Task: estimate the r2SCAN meta-GGA result for Sn_Ge (9-fold site) in Ta₄Pt₅Ge₅ [P1] (sublattice concentration 1/10).
Answer: lattice parameter along the a axis 6.065 Å, b lattice parameter 7.363 Å, c 7.341 Å, avg. dopant–NN distance (9 neighbors) 2.910 Å and change in cell volume per atom 1.149 %

Task: estimate the r2SCAN meta-GGA result for S_N (next to 3 Sc and 3 Ti) in Sc₂Ti₂N₃ [P-1] (sublattice concentration 1/15).
Answer: lattice parameter along the a axis 3.159 Å, b lattice parameter 5.337 Å, c 5.541 Å, avg. dopant–NN distance (6 neighbors) 2.337 Å and change in cell volume per atom 2.834 %

Task: estimate the DFT (PBEsol) result for Al_Si in Co₇Si [Fm-3m] (sublattice concentration 1/4).
Answer: lattice parameter along the a axis 6.934 Å, avg. dopant–NN distance (12 neighbors) 2.484 Å and change in cell volume per atom 0.734 %

Q: What does r2SCAN meta-GGA give for MnFe4Co2 [R3m]?
A: The lattice parameter along the a axis is 2.574 Å and the c is 43.98 Å.

Q: What does r2SCAN meta-GGA give for Si_Ge in orthorhombic CZGS (sublattice concentration 1/4)?
A: The lattice parameter along the a axis is 7.389 Å, the b lattice parameter is 6.464 Å, the c is 6.157 Å, the avg. dopant–NN distance (4 neighbors) is 2.154 Å and the change in cell volume per atom is -0.814 %.

Task: estimate the r2SCAN meta-GGA result for W_Hf in o-hafnium dioxide [Pca2₁] (sublattice concentration 1/8).
Answer: lattice parameter along the a axis 5.226 Å, b lattice parameter 5.021 Å, c 5.046 Å, avg. dopant–NN distance (7 neighbors) 2.109 Å and change in cell volume per atom -0.838 %

Q: What does r2SCAN meta-GGA give for La substituting for Y (site 2 of 4) in Y4CuSn8 [Pmm2] (1 in 8)?
A: The lattice parameter along the a axis is 4.347 Å, the b lattice parameter is 4.418 Å, the c is 17.41 Å, the avg. dopant–NN distance (10 neighbors) is 3.312 Å and the change in cell volume per atom is 1.696 %.

Task: estimate the r2SCAN meta-GGA result for AuSn [P4/mmm].
Answer: lattice parameter along the a axis 3.569 Å, c 3.430 Å, ρ 12.00 g cm⁻³, average distance from each atom to its closest neighbor 3.051 Å and shortest interatomic distance 3.051 Å
In the lab, AuSn (NiAs type, P63/mmc) shows a density of 11.6 g/cm³.

Task: estimate the r2SCAN meta-GGA result for Ir_Pt (site 1 of 4) in V₂Pt₉Ag [P4/mmm] (sublattice concentration 1/18).
Answer: lattice parameter along the a axis 3.906 Å, c 11.78 Å, avg. dopant–NN distance (12 neighbors) 2.804 Å and change in cell volume per atom -0.385 %

Q: What does HSE06 hybrid DFT give for Sr3VN3 [Cmcm]?
A: The lattice parameter along the a axis is 8.869 Å, the b lattice parameter is 10.84 Å and the c is 5.399 Å.

Q: What does r2SCAN meta-GGA give for TiCu₂ [P6₃/mmc]?
A: The lattice parameter along the a axis is 4.850 Å and the c is 7.912 Å.

Q: What does r2SCAN meta-GGA give for ZrNi₅As [P4/mmm]?
A: The lattice parameter along the a axis is 3.733 Å and the c is 6.559 Å.